Formula, Space group, Theory, Remark, ΔE_mix vs. Cmcm Fe3Ga2Si4 and Cmcm Fe3Ga2Ge4 [meV per atom]
ordered Fe3Ga2Si1.5Ge2.5, "Amm2, no. 38", HSE06 hybrid DFT, doubtful: it includes the strain energy of another functional's geometry, 136.9